Simulation summary

compound  theory  remark  d(Si–Cl) at the transition state for the bond being cleaved [Å]  ν‡ (magnitude of the imaginary frequency, fixed slab) [cm⁻¹]  q_Bader(ads) at the TS [e]  zero-point vibrational energy correction to the forward reaction barrier [eV]
dissociation of SiCl₃N(C(CH₃)(NCH(CH₃)₂))(CH(CH₃)₂)* into SiCl₂N(C(CH₃)(NCH(CH₃)₂))(CH(CH₃)₂)* and Cl* on Co/Si-terminated CoSi(100)  rev-vdW-DF2  -  2.19  116  -0.21  -0.02
loss of chlorine to the surface, cyclo[CH(SiCl₃)CHCHCHCH]* → cyclo[CH(SiCl₂)CHCHCHCH]* + Cl*, on Ni-terminated δ-Ni₂Si(100) (axes b < a < c)  rev-vdW-DF2  the barrier may be too low, as DFT didn't follow the whole path  2.67  100  -0.74  -0.06
the reaction SiCl3* → SiCl2* + Cl* on Ni/Si-terminated NiSi(111)  rev-vdW-DF2  -  2.98  45  -0.47  -0.02
the reaction SiCl2I* → SiClI* + Cl* on Si-terminated NbSi2(10-12)  rev-vdW-DF2  -  2.78  97  -0.77  -0.02
the reaction SiCl3CH3* → SiCl2CH3* + Cl* on Si-terminated PtSi(011) (axes b < a < c)  rev-vdW-DF2  -  2.26  125  -0.15  -0.02
the reaction SiClOCH(CH3)2* → SiOCH(CH3)2* + Cl* on Si-terminated C54-TiSi2(111)  rev-vdW-DF2  -  2.57  32  -0.52  -0.02
cleavage of a bond to Cl in SiClN(C(CH₃)(NCH₃))(CH₃)* forming SiN(C(CH₃)(NCH₃))(CH₃)* and Cl* on CsCl-type RuSi(110) terminated by a mixed Ru/Si layer  rev-vdW-DF2  the surface itself rearranges  2.90  123  -0.19  -0.02
SiClN(CH₃)₂* dissociation to SiN(CH₃)₂* and Cl* on Mo/Si-terminated t-MoSi₂(110)  rev-vdW-DF2  -  2.58  37  -0.35  -0.05